Simulation summary

a-In-Zn-O (cation ratio In:Zn = 2:1), In atom (bonded to 5 O; 3.69 Å from the defect) at an O vacancy holding two H (charge 0; as two H on metals; the missing O was bonded to 4 In; nearest metals In at 1.9 Å, In at 2.1 Å, In at 2.4 Å, In at 2.6 Å and In at 3.4 Å) by HSE06 on r²SCAN geometries (remark: such values missed their lab check, which had only other elements; a learned potential made the glass) => ¹¹⁵In nuclear quadrupole coupling constant (C_Q) -208 MHz
amorphous indium gallium zinc oxide with an atomic ratio of In:Ga:Zn = 3:1:1, In atom (bonded to 5 O at 2.04 to 2.19 Å), pristine, quenched model 7 by LAK on r²SCAN geometries (remark: such values missed their lab check, which had only other elements; a learned potential made the glass) => ¹¹⁵In nuclear quadrupole coupling constant (C_Q) 306 MHz
a-In-Zn-O (cation ratio In:Zn = 5:1), In atom (bonded to 5 O; to 6 O without the defect; 4.00 Å from the defect) at interstitial H (charge -1; as a hydroxyl; nearest metals Zn at 2.2 Å, In at 2.4 Å, In at 2.5 Å, In at 2.7 Å and In at 3.1 Å) by HSE06 on r²SCAN geometries (remark: such values missed their lab check, which had only other elements; a learned potential made the glass; the structure isn't a minimum in HSE06; it may ionize in a larger cell; metals trap two of the electrons, and in HSE06 such forms are almost never as stable as charge +1; includes a lasting rearrangement of the glass) => ¹¹⁵In nuclear quadrupole coupling constant (C_Q) 130 MHz